Calculated properties

Formula & Space group & Functional & Energy of mixing from BaSrPBr and BaSrAsBr in the R3m structure [meV/atom] \\
\hline
monoclinic Sr3Ba3As2PBr3 & Cm, #8 & PBEsol+D3(BJ) & 0.560 \\